## Bi2 Te3 (R-3m), -1.6% biaxial strain in the (0001) plane
LDA results
minimum optical phonon frequency ω_min at the Γ point (imaginary modes negative): 43.46 cm-1